Calculated properties

Within DFT (PBEsol), the tetragonal In3AsP2(110) surface (space group P4mm) (11.3 Å thin film) (remark: doubtful: it includes the strain energy of another functional's geometry) is found to have a γ_surf of 0.46 J/m^2.

The (11-20) surface of La2Ni2I (space group P-6m2) (8.1 Å film) was studied in MACE-MPA-0 (machine-learned potential), where its γ_surf equals 0.68 J/m^2.

Within WC, the orthorhombic ordered Mo0.75W0.25Si2(010) surface (space group Immm) (7.9 Å thin film) (remark: doubtful: it includes the strain energy of another functional's geometry) is found to have a γ_surf of 2.55 J/m^2.

Within DFT (PBE), the (010) surface of hessite (Ag2Te) (9.1 Å thin film) is found to have a γ_surf of 0.14 J/m^2.

Within DFT (PBE), the trigonal ordered In0.5Sc0.5N(11-20) surface (space group P3m1) (3.5 Å thin film) (remark: doubtful: it includes the strain energy of another functional's geometry) is found to have a γ_surf of 1.37 J/m^2.

the monoclinic TiSi2O6(001) surface (space group C2/c) (10.1 Å thin film) was studied in PET-MAD-S 1.6 (machine-learned potential), where its γ_surf equals 2.04 J/m^2.

The (001) surface of CoPtGeSi (space group P21) (16.5 Å film) was studied in DFT (PBEsol), where its γ_surf equals 1.10 J/m^2.

the rhombohedral ordered AlP0.25As0.25Sb0.5(11-20) surface (space group R3m) (8.4 Å thin film) was studied in DFT (PBE), where its γ_surf equals 0.52 J/m^2.

the cubic Sr2CoH6(111) surface (space group Fm-3m) (12.9 Å thin film) was studied in DFT (PBE), where its γ_surf equals 0.49 J/m^2.

Within DFT (PBE), the rhombohedral Ge3C(11-20) surface (space group R3m) (3.7 Å thin film) is found to have a γ_surf of 0.39 J/m^2.

The (10-10) surface of Zr2NbN3 (space group P-3m1) (8.4 Å film) was studied in DFT (PBE), where its γ_surf equals 2.33 J/m^2.

Within MACE-MPA-0 (machine-learned potential), the B1 PbS(110) surface (14.6 Å thin film) is found to have a γ_surf of 0.32 J/m^2.

The (111) surface of auricupride (AuCu3) (6.4 Å thin film) was studied in DFT (PBEsol), where its γ_surf equals 1.47 J/m^2.

Within SevenNet-l3i5 (machine-learned potential), the (11-20) surface of Lu (space group P63/mmc) (8.8 Å film) is found to have a γ_surf of 0.78 J/m^2.

the hexagonal close-packed Y(10-10) surface (15.6 Å thin film) was studied in DFT (PBEsol), where its γ_surf equals 1.07 J/m^2.

The (11-20) surface of Ta2BP (space group R-3m) (10.0 Å film) was studied in DFT (PBE) (remark: doubtful: it includes the strain energy of another functional's geometry), where its γ_surf equals 2.41 J/m^2.

the tetragonal Co2Cu2Al(001) surface (space group I4/mmm) (14.6 Å thin film) was studied in DFT (PBE), where its γ_surf equals 1.52 J/m^2.

The (11-20) surface of millerite (NiS) (space group R3m) (18.8 Å thin film) was studied in optB86b-vdW (remark: doubtful: it includes the strain energy of another functional's geometry), where its γ_surf equals 0.92 J/m^2.

Within DFT-LDA, the orthorhombic Cd3S2Se(100) surface (space group Imm2) (8.4 Å thin film) (remark: doubtful: it includes the strain energy of another functional's geometry) is found to have a γ_surf of 0.47 J/m^2.

Within DFT (PBEsol), the tetragonal YNi2Si2(100) surface (space group I4/mmm) (3.9 Å thin film) is found to have a γ_surf of 1.97 J/m^2.

Within revTPSS, the (110) surface of MgO (space group Fm-3m) (7.5 Å film) is found to have a γ_surf of 2.39 J/m^2. In the lab, MgO (Fm-3m) shows a mean surface energy of 1 J/m² (298 K, in vacuum).

Within MACE-MPA-0 (machine-learned potential), the M'-type LuTaO4(010) surface (16.2 Å thin film) is found to have a γ_surf of 0.79 J/m^2.

Within PBEsol+D3(BJ), the rhombohedral ordered MgS0.5Se0.5(11-20) surface (space group R3m) (10.3 Å thin film) (remark: doubtful: it includes the strain energy of another functional's geometry) is found to have a γ_surf of 0.78 J/m^2.

Within DFT (PBE), the (10-10) surface of AuCuSb2 (space group P-3m1) (15.1 Å film) is found to have a γ_surf of 0.35 J/m^2.

Within CHGNet 0.3.0+D3(BJ) (machine-learned potential), the rhombohedral ordered KCl0.5Br0.5(11-20) surface (space group R-3m) (4.6 Å thin film) is found to have a γ_surf of 0.29 J/m^2.

the rhombohedral LiGdSe2(11-20) surface (space group R-3m) (6.1 Å thin film) was studied in DFT (PBEsol), where its γ_surf equals 0.91 J/m^2.

The (110) surface of Rb2Se3 (space group Cmc21) (6.2 Å film) was studied in PET-OMAD-S (machine-learned potential), where its γ_surf equals 0.17 J/m^2.

Within DFT (PBEsol), the (110) surface of RuNiGe2 (space group P4/mmm) (6.4 Å film) is found to have a γ_surf of 1.01 J/m^2.

the CrB-type YSi(100) surface (6.4 Å thin film) was studied in DFT (PBE), where its γ_surf equals 1.60 J/m^2.

Within BLYP, the orthorhombic TiGeSi(100) surface (space group Fdd2) (6.1 Å thin film) (remark: doubtful: it includes the strain energy of another functional's geometry) is found to have a γ_surf of 1.09 J/m^2.

the rhombohedral ordered Sc0.5Ga0.5N(11-20) surface (space group R-3m) (7.8 Å thin film) was studied in DFT-LDA (remark: doubtful: it includes the strain energy of another functional's geometry), where its γ_surf equals 2.58 J/m^2.

Within MACE-MPA-0 (machine-learned potential), the epsilon-Cu3Sb(100) surface (8.6 Å thin film) is found to have a γ_surf of 0.75 J/m^2.